[DFT-LDA] CaY2Pd (space group P4/mmm), (110) surface, 10.0 Å film: work function = 3.1 eV